Simulation summary

Calculations on Ag2Al2TeSe3 in C2 with HSE06 hybrid DFT yield a calculated VBM–CBM gap of 2.18 eV.
Calculations on the (010) surface of TaNbMoP3 in Cm (6.5 Å film) with r2SCAN+SOC yield a calculated VBM–CBM gap of 0.00 eV.